Calculated properties

K2LaTh5O11N (P21/m); hybrid DFT (HSE06); theoretical SOC-corrected band gap 3.94 eV; volumetric mass density 7.97 g/cm3; energy relative to the most stable decomposition products 46 meV/atom
Cu16ZnGa6ZrB8S32 (I-4); r2SCANh; theoretical SOC-corrected band gap 1.62 eV; volumetric mass density 4.27 g/cm3; energy relative to the most stable decomposition products 25 meV/atom
NaAg2Al3F12 (Cmcm); hybrid DFT (HSE06); theoretical SOC-corrected band gap 4.73 eV; volumetric mass density 3.99 g/cm3; energy relative to the most stable decomposition products 7 meV/atom
Na23AuSi12O36 (P1); hybrid DFT (HSE06); theoretical SOC-corrected band gap 5.14 eV; volumetric mass density 2.87 g/cm3; energy relative to the most stable decomposition products 20 meV/atom
Ga32As7P24N (P-43m); r2SCANh; theoretical SOC-corrected band gap 1.60 eV; volumetric mass density 4.49 g/cm3; energy relative to the most stable decomposition products 28 meV/atom
Zn7Be24GeTe32 (P-43m); HSEsol; theoretical SOC-corrected band gap 1.36 eV; volumetric mass density 5.31 g/cm3; energy relative to the most stable decomposition products 45 meV/atom
Ag16BiB15O32 (P1); r2SCANh; theoretical SOC-corrected band gap 2.53 eV; volumetric mass density 4.63 g/cm3; energy relative to the most stable decomposition products 75 meV/atom
SbAsO4 (P21/m); hybrid DFT (HSE06); theoretical SOC-corrected band gap 4.74 eV; energy relative to the most stable decomposition products -1 meV/atom
LaBi15W8O48 (P1); hybrid DFT (HSE06); theoretical SOC-corrected band gap 3.12 eV
Li59RhNb12O60 (P2/m); hybrid DFT (HSE06); theoretical SOC-corrected band gap 2.85 eV
La3ThW6O24 (P1); hybrid DFT (HSE06); theoretical SOC-corrected band gap 2.17 eV; volumetric mass density 6.90 g/cm3; energy relative to the most stable decomposition products 31 meV/atom
Pd2Sc23Ga7O48 (P1); hybrid DFT (HSE06); theoretical SOC-corrected band gap 1.99 eV; volumetric mass density 4.55 g/cm3; energy relative to the most stable decomposition products 37 meV/atom
Ag12Hg6Ge5RuS24 (P1); r2SCANh; theoretical SOC-corrected band gap 1.27 eV; volumetric mass density 5.60 g/cm3; energy relative to the most stable decomposition products 44 meV/atom
Li3La8CuNb4O24 (P-1); hybrid DFT (HSE06); theoretical SOC-corrected band gap 2.30 eV
NaTl4In5Se10 (I4/m); hybrid DFT (HSE06); theoretical SOC-corrected band gap 1.29 eV
Ba6NiGe14Si9O54 (P3); hybrid DFT (HSE06); theoretical SOC-corrected band gap 3.24 eV